Calculated properties

r2SCAN+rVV10 predicts that an aluminum-for-cobalt substitution in Co2IrSc4 (space group R-3m) (1 of 8 replaced) has a density of states within about 0.4 eV of the Fermi energy of 0.565 states/eV per atom.
r²SCAN predicts that a neutral missing copper atom in Cu2NiMn (space group P4/mmm) (simulation box of 32 atoms) has a density of states within about 0.4 eV of the Fermi energy of 0.310 states/eV per atom, a near-EF spin polarization of -6.07 %, a total spin magnetic moment of the cell of 37.89 Bohr magnetons and a largest local spin magnetic moment μ_spin of 3.966 Bohr magnetons.
HSE gives an indium-for-silicon substitution (site 2 of 3) in Ir3TiLa2Si4 (space group C222) (1 of 12 replaced) a density of states within about 0.4 eV of the Fermi energy of 0.510 states/eV per atom.
DD-RSH-CAM predicts that LiLaC2O6 (space group C2/c) has a calculated widest band gap in the vicinity of the Fermi level of 9.557 eV and a calculated HOMO-LUMO energy gap ΔEHL of 9.557 eV.